AlSc3N4 (space group R-3m) by HSE06 hybrid DFT -> computed E_gap 1.25 eV
ZrHfSc6 (space group Pmm2) by HSE06 hybrid DFT -> computed E_gap 0.00 eV